DFT results

Calculations on RbHTe in P$\bar{3}$m1 with r²SCAN yield a shear modulus of 4 GPa and a Young's modulus of 10.6 GPa.